Simulation summary

We ran r2SCAN+rVV10 on SrFeN₂ (P2₁/c) (remark: doubtful: it includes the strain energy of another functional's geometry) and found that its formation enthalpy is -0.56 eV atom⁻¹. We ran WC on a neutral Hf vacancy (13-fold site) in Co2Hf3Si4 (C2/m) (27-atom cell) and found that its density of states N(E) averaged over approximately EF ± 0.4 eV is 0.549 states/eV per atom. When Co substituting for Ni in Ti2Ni2Zn3 (R-3m) (1 in 8) is calculated with r2SCAN meta-GGA, the lattice parameter a is 4.225 Å, the unit-cell edge length c is 18.67 Å, the average distance from the dopant site to its 11 nearest neighbors is 2.590 Å and the relative change in volume per atom is -0.083 %. We ran HSE06 hybrid DFT on Cs₃TcO₄ (I4̄2m) and found that its atomic volume is 24.8 Å3/atom. We ran r2SCAN meta-GGA on BaGaBi (P3m1) and found that its lattice parameter a is 4.696 Å, its unit-cell edge length c is 5.347 Å, its ρ is 6.766 g/cm^3, its mean NN distance is 3.052 Å and its average distance between Ga and its 6 nearest neighbours is 3.114 Å. We ran r2SCAN meta-GGA on a Ge atom occupying a Sb lattice site (6-fold site) in InSb-IV (Cmcm) (1 in 12) (remark: doubtful: this method may have relaxed the cell to another structure than the given one) and found that its energy of substitution is 0.74 eV. We ran r2SCAN meta-GGA on Y₂Zn₈InGa (Immm) and found that its average distance between In and its 8 nearest neighbours is 2.806 Å. When Cu substituting for Co in TaCo3 (P63/mmc) (1 in 18) is calculated with HSE06 hybrid DFT (remark: doubtful: it includes the strain energy of another functional's geometry), the energy of substitution is -0.12 eV. We ran DFT-LDA on Ir₅Ge₇ (I4mm) and found that its density of states N(E) averaged over approximately EF ± 0.4 eV is 0.389 states/eV per atom. We ran BLYP on Au₃Cu₃Ga (P6₃/m) and found that its density of states N(E) averaged over approximately EF ± 0.4 eV is 0.279 states/eV per atom. When BiSb₃W₂O₁₂ (Cm) is calculated with r2SCAN meta-GGA, the conduction-band effective mass is 1.04 m_e. We ran r2SCAN meta-GGA on CsAuTe (Pmma) and found that its formation enthalpy is -0.84 eV atom⁻¹. When a neutral Zn vacancy (site 3 of 3) in Ca2Au3Zn4Al (P-4m2) (30-atom cell, from the pure elements) is calculated with r2SCAN+SOC (remark: doubtful: it includes the strain energy of another functional's geometry), the formation energy E_f is 0.80 eV. We ran MACE-MPA-0 (machine-learned potential) on a (110)-oriented surface of Nb₂CrRu (P4/mmm) (4.4 Å film) and found that its surface energy σ is 2.00 J m-2. We ran r2SCAN meta-GGA on a neutral Mg vacancy in CaMgIn (P31m) (27-atom cell, from the pure elements) and found that its formation energy E_f is 1.38 eV. We ran GGA-PBEsol on the (100) surface of Mg2ZnN2 (C2/m) (4.6 Å film) and found that its calculated Eg is 0.00 eV. We ran GGA-PBEsol on Sn₃Te₂S₂ (C2/m) and found that its K0 is 33 GPa. We ran GGA-PBEsol on Fe substituting for Ni in Rh2NiSn (Fm-3m) (1 in 8) and found that its density of states N(E) averaged over approximately EF ± 0.4 eV is 1.209 states/eV per atom, its spin polarization P close to the Fermi level is -44.20 %, its net magnetic moment of the simulation cell (spin only) is 10.03 μ_B and its maximum atom-resolved spin moment is 3.263 μ_B. When In₃Ga₂As₂PSb₂ (C2) is calculated with HSE06 hybrid DFT, the calculated Eg is 0.38 eV. We ran r2SCAN meta-GGA on In₂Bi₃Sb (P6̄m2) (remark: doubtful: the k-mesh, or the interpolation on it, may be too coarse) and found that its lattice parameter a is 5.701 Å and its unit-cell edge length c is 6.504 Å. We ran mBEEF on VNi₂Al (Fm3̄m) (remark: doubtful: it includes the strain energy of another functional's geometry) and found that its formation enthalpy is -0.48 eV atom⁻¹. We ran r2SCAN meta-GGA on a Ga atom occupying a Pt lattice site in Ir₂Pt (I4/mmm) (1 in 9) and found that its lattice parameter a is 2.736 Å, its unit-cell edge length c is 11.67 Å, its average distance from the dopant site to its 12 nearest neighbors is 2.740 Å and its relative change in volume per atom is -0.286 %. When a Te atom occupying a S lattice site in Mg₃SSe₂ (Cc) (1 in 6) is calculated with SCAN (remark: doubtful: it includes the strain energy of another functional's geometry), the energy of substitution is 1.57 eV. When Y₃Cu₂In₃ (P6̄2m) is calculated with HSE06 hybrid DFT, the density of states N(E) averaged over approximately EF ± 0.2 eV is 0.465 states/eV per atom. We ran GGA-PBEsol on As substituting for Sb (4-fold site) in Sr2Ag4BiSb3 (C222) (1 in 9) (remark: doubtful) and found that its density of states N(E) averaged over approximately EF ± 0.4 eV is 0.239 states/eV per atom. When a Bi atom occupying a Ti lattice site (site 5 of 6) in Magnéli phase Ti₆O₁₁ (1 in 12) is calculated with GGA-PBEsol, the density of states N(E) averaged over approximately EF ± 0.4 eV is 0.540 states/eV per atom, the spin polarization P close to the Fermi level is 7.37 %, the net magnetic moment of the simulation cell (spin only) is 0.660 μ_B and the maximum atom-resolved spin moment is 0.093 μ_B. When SrGa₆ (P4/mmm) is calculated with rSCAN (remark: doubtful: it includes the strain energy of another functional's geometry), the formation enthalpy is -0.30 eV atom⁻¹. We ran r2SCAN+D3(BJ) on a Zn atom occupying an Ag lattice site in AgSe₂O₅ (P1̄) (1 in 4) and found that its calculated largest Eg near the Fermi energy is 1.930 eV and its calculated energy gap between occupied and unoccupied states is 0.000 eV. When ordered RuGe₀.₂Si₀.₈ (P4/mmm) is calculated with N12, the density of states N(E) averaged over approximately EF ± 0.2 eV is 0.114 states/eV per atom. When a (112̄0)-oriented surface of CsReCl₆ (R3̄) (14.0 Å film) is calculated with GGA-PBEsol, the electron work function is 5.98 eV. We ran PET-MAD-S 1.6 (machine-learned potential) on CsRbTc₂F₁₂ (R3̄m) and found that its atomic volume is 17.1 Å3/atom. We ran HSE06 hybrid DFT on avogadrite (KBF4) (Pnma) and found that its calculated Eg is 10.27 eV.